Task: estimate the r²SCAN result for a gallium dangling bond back-bonded to three N atoms with an O atom added, near the interface of Si3N4 on the polar faces of Al0.25Ga0.75N (0.6 Å from interface 1 on the Al0.25Ga0.75N side, metal-face Al0.25Ga0.75N(0001) in contact with Si3N4) (remark: one site in one model; shallow levels aren't counted; a lower structure may be missing; the passivant also bonds to other atoms).
Answer: charge state stable throughout the band gap of Al0.25Ga0.75N -1 e